Computed values

1. Hf3TiCu2 (space group P4mm): r2SCAN density of states at the Fermi level with spin-orbit coupling 0.47 per eV per atom, atomisation energy per atom including spin-orbit effects 5.22 eV atom⁻¹
2. TaNbCr4 (space group F-43m): r2SCAN density of states at the Fermi level with spin-orbit coupling 0.92 per eV per atom, atomisation energy per atom including spin-orbit effects 4.53 eV atom⁻¹
3. HfVCo₄ (space group F4̄3m): r2SCAN density of states at the Fermi level with spin-orbit coupling 0.86 per eV per atom, atomisation energy per atom including spin-orbit effects 5.00 eV atom⁻¹
4. NiIrZn₂ (space group P4/mmm): r2SCAN density of states at the Fermi level with spin-orbit coupling 0.30 per eV per atom, atomisation energy per atom including spin-orbit effects 3.72 eV atom⁻¹
5. Ba5In2Bi (space group I4/mcm): r2SCAN density of states at the Fermi level with spin-orbit coupling 0.52 per eV per atom
6. Pd₆SiBi₂ (space group Immm): r2SCAN density of states at the Fermi level with spin-orbit coupling 0.34 per eV per atom
7. Tl₄VSe₄ (space group I4̄2m): r²SCAN+rVV10 density of states at the Fermi level with spin-orbit coupling 0.25 per eV per atom
8. Hf₂Zr₃P₂Te₄ (space group R3̄m): r²SCAN+rVV10 density of states at the Fermi level with spin-orbit coupling 0.26 per eV per atom
9. Ti₅SiSb₂ (space group I4/mcm): r2SCAN density of states at the Fermi level with spin-orbit coupling 0.80 per eV per atom
10. FePdAu₂ (space group P4/mmm): r2SCAN density of states at the Fermi level with spin-orbit coupling 0.47 per eV per atom
11. Ag₂FeTeO₆ (space group P2₁/c): r²SCAN+U density of states at the Fermi level with spin-orbit coupling 0.15 per eV per atom
12. BaPt₂GaSi (space group P4/nmm): r2SCAN density of states at the Fermi level with spin-orbit coupling 0.62 per eV per atom
13. L12 Pd₃Pt: r2SCAN density of states at the Fermi level with spin-orbit coupling 1.49 per eV per atom
14. Hf₆BP₂ (space group P6̄2m): r2SCAN density of states at the Fermi level with spin-orbit coupling 0.23 per eV per atom, atomisation energy per atom including spin-orbit effects 6.36 eV atom⁻¹
15. Mg4CuAu3 (space group R-3m): r2SCAN density of states at the Fermi level with spin-orbit coupling 0.28 per eV per atom
16. NiPtZnIn (space group F4̄3m): r2SCAN density of states at the Fermi level with spin-orbit coupling 0.47 per eV per atom